| crystal | symmetry | functional | remark | hole mass (harmonic mean over directions) [m_e] |
|---|---|---|---|---|
| ordered Ba1.5Sr0.5ZnO3 | C2, monoclinic | r²SCAN | doubtful | 1.705 |